Computed values

At the r²SCAN+rVV10 level, one He atom in amorphous Sc2O3 (at one cell's lowest site, centred 2.06 Å from the nearest atom of the undisturbed glass, closest contact He to Sc 2.29 Å, at rest) (remark: a learned potential made the glass) shows a Bader charge on He of -0.04 e, a max. glass-atom displacement of 0.28 angstrom and an E_strain (glass) of 0.08 eV.

According to ωB97M-V/SMD//B3LYP-D4, OH⁻-induced rupture of the Si–Si bond in the model SiGe cluster SiF3-Si(SiH3)(GeH3)2 in water (plus 3 explicit H2O, etchant conc. 1 M, proceeding associatively) (remark: this method missed its lab check; in ωB97M-V/SMD it lies below a neighboring minimum, so is no barrier from that side) has a ΔG‡ for H transfer via TS3 measured from the separated reactants at 25 °C of -37.7 kJ mol⁻¹.

At the r²SCAN+rVV10 level, the band of the bend of OH bonded to Si (mixed with the bend of CH bonded to two C and Hf; one mode per cell) at the reacting site after the step O-Hf(C5H5)2Cl* + H2O → O-Hf(C5H5)2(OH)* + HCl (earlier: HfCp2Cl2 binds at O-H and loses Cl as HCl) on α-cristobalite SiO2(101) with 4.9 single silanols per nm² (1.6 nm² cell) (remark: the product may have lower forms) shows a contrib. of named motion to band of 39 %.

According to r²SCAN with HSE06 band edges, interstitial Pd in alpha-Ga2O3 in R-3c (remark: a lower state may be missing; an unsure finite-size correction; such peaks were too low in GaN) has an emission maximum assuming radiative electron capture by a center of charge +3 of 1.34 eV.

At the BEEF-vdW on rescaled rev-vdW-DF2 geometries level, Sc_Al in Al3Ti(110) (Al termination, depth 1.1 Å) (remark: the same calculation in rev-vdW-DF2 missed its lab check on pure metals) shows a substitution energy E_sub (Sc on the Al site, elemental solid reference states) of 0.45 eV and a solute segregation energy (zero at the corresponding site 4.0 Å deep, negative where this site is more stable) of -0.11 eV.

According to r²SCAN ΔSCF on r²SCAN+rVV10 geometries, a Ta atom (in C6H19N3OTa; bonded to 3 N and O, and to 2 O of the surface) of the adsorbed product of the step O-Ta(NMe2)4* + H2O → O-Ta(NMe2)3(OH)* + HNMe2 (earlier: Ta(NMe2)5 binds at O-H and loses NMe2 as HNMe2) on hydroxylated hexagonal La2O3(0001), with 10.0 OH per nm² (coverage 0.83 per nm²) (remark: not checked against measurements; one of several forms of this termination; the surface is metastable, as it has a lower form; the product may have lower forms; less sure for a transition metal in a compound) has an initial-state part of the Ta 4f7/2 shift (relative to Ta bonded to 5 N in gaseous Ta(NMe2)5) of -0.18 eV.

At the r²SCAN+rVV10 level, RuCp2 adsorbed on bare β-Si3N4(10-10) (adsorbed as the whole molecule, 0.76 per square nanometre) shows a surface deformation energy of 0.94 eV, an energy cost of distorting the adsorbate from its free geometry to its adsorbed geometry of 0.83 eV, an interaction energy of the strained adsorbate and surface in the distortion/interaction analysis of -3.71 eV and an E_ads,nl (nonlocal dispersion part of the adsorption energy) of -0.58 eV.

At the harmonic transition-state theory on optB88-vdW//rev-vdW-DF2 level, the elementary step AlH2(ads) + CuCl(ads) → AlH2Cl(ads) + Cu(ads) on η2-CuAl(001) (Al/Cu termination, axes b < c < a) (remark: the same calculation in rev-vdW-DF2 missed its lab check on barriers; the saddle is only one stage's, and another may be higher; DFT didn't follow the whole path) shows a log10 of the forward rate constant in s⁻¹ at 200 °C, per site at unit coverages of 8.0, a log10 of the forward rate constant in s⁻¹ at 300 °C, per site at unit coverages of 8.7, a log10 of the forward rate constant in s⁻¹ at 400 °C, per site at unit coverages of 9.3 and a base-10 logarithm of the per-site reverse rate constant in s⁻¹ at 300 °C and unit coverages of 9.9.

According to RPBE//rev-vdW-DF2, the reaction cyclo[C(CH2CH3)CH2CH2CH2CH]* → cyclo[C(CH2CH3)CH2CH2CHCH]* + H* on Al-terminated NiAl(100) (remark: not checked against measurements) has a ΔEr (each adsorbed species calculated separately) of -0.19 eV.

At the HSE06 (partly with r²SCAN force constants) + T-matrix and Boltzmann transport level, Mn_{Ge} in diamond-cubic germanium in No. 227 (charge q = 0, 2S = 3, n_def = 1×10²⁰ cm⁻³) (remark: the same calculation in r2SCAN missed its lab check; leaves out scattering by the defect's spin or reorientation; from a small supercell, whose images affect the defect strongly) shows an average rate of phonon scattering by defects at 0.5 THz of 0.22 ns⁻¹, an average rate of phonon scattering by defects at 1 THz of 5.3 ns⁻¹, an average rate of phonon scattering by defects at 1.5 THz of 91 ns⁻¹, an average rate of phonon scattering by defects at 2 THz of 130 ns⁻¹, an average rate of phonon scattering by defects at 3 THz of 72 ns⁻¹ and an average rate of phonon scattering by defects at 4 THz of 22 ns⁻¹.

According to ωB97X-D3(BJ), the formation of VOCl2 and CH3Cl from VOCl3 and CH3 via gas-phase abstraction has a change in entropy from reactants to products at 298 K and 1 bar of 23.8 J/(mol K) and a ZPE correction to ΔH_rxn of 15.2 kJ mol⁻¹.

According to r²SCAN+rVV10, the etch step CF3I(g) → CF3 (on 1 Ga) + I (on 1 Ga), where the CF3 is held only through its F, with no bond from its C to the surface (CF3I breaking its C-I bond) on (10-10) face of GaN with no preadsorbed species (in-plane cell area of 0.99 nm²) (remark: not checked against measurements) has an activation energy from the adsorbed state of 1.21 eV, a saddle-point energy relative to the separated-reactant asymptote of 0.21 eV and an overall energy barrier (largest rise from any state to a later one) of 1.21 eV.

At the GGA-PBEsol level, Ta72N18O10 as a non-crystalline solid (generated by melt quenching) (remark: a learned potential made the glass) shows a N(EF) of 0.55 states/(eV atom).

According to r²SCAN+rVV10, the reaction W-O + NH3 → W-NH2 + H-O of one molecule with one W-O bond in WO3 with an amorphous structure (transition-state structure at one low-product-energy W–O bond of 1.83 Å, attacked W with 6 O neighbours, leaving O with 2 W neighbours, bond angle 112° to it at the leaving O) (remark: a learned potential made the glass; other bonds change too; its cells are open ones, with large voids; the attacked bond doesn't fully break) has an imaginary vibrational frequency with the remaining glass atoms frozen of 1037 1/cm, an interatomic distance from the attacked W center to the leaving-group O of 2.02 angstrom, a W–N distance (attacked atom to the molecule's N) of 2.08 angstrom, a distance of the transferred hydrogen atom from the molecule's nitrogen atom of 1.45 angstrom and a leaving O–transferred H separation of 1.11 angstrom.

At the r²SCAN+rVV10//rev-vdW-DF2 level, the sublimation 1/2 Y2(C2H12B2N)6(s) → YB6C6H36N3(g) (C2H12B2N has SMILES [BH3-][N+]([BH3-])(C)C) (molecular crystal, space group Pna21, 4 formula units per primitive cell) (remark: the same calculation in rev-vdW-DF2 missed its lab check on differences between like compounds) shows an energy of sublimation in the static-lattice approximation of 116.5 kJ mol⁻¹ and a subl. enthalpy (298 K, ΔE_static − 2RT approximation) of 111.5 kJ mol⁻¹.

According to ωB97M-V/SMD//B3LYP-D4, the aqueous cleavage of the Si-O bond of Si(OH)3-OGe(OH)3 (a cluster model of SiGe's oxide) by HF with HCl (explicit solvation by 3 extra waters, 1 molar etchant in preassociated form, associative channel) (remark: this method missed its lab check; the change with temperature is unreliable) has an activation free energy at 80 °C (largest rise from the reactants or any earlier minimum) of 64.8 kJ mol⁻¹ and a log10 of the pseudo-first-order Eyring rate constant per bond in s⁻¹ at 80 °C and 1 mol/L preassociated etchant of 3.3.